DFT results

LaZn2Ga (space group P63/mmc) | r2SCAN | g(E_F): 0.21 per eV per atom